Stillinger-Weber (force field) predicts that Cd7HgS8 (Cm) has a lowest optical phonon at the zone centre (negative if imaginary) of 81.53 cm⁻¹. DFT (PBEsol) gives ordered Ga0.5Al0.5P (#160) (+3.6% (0001) biaxial strain, out-of-plane dimension fixed) a lowest optical phonon at the zone centre (negative if imaginary) of 94.87 cm⁻¹. DFT (r2SCAN) predicts that Cr5Sr6O15 (#5) has a net magnetic moment of 0.46 μB per atom. MACE-MPA-0 (machine-learned potential) gives ordered In0.5Al1.5O3 (#146) a bulk modulus of 202 GPa.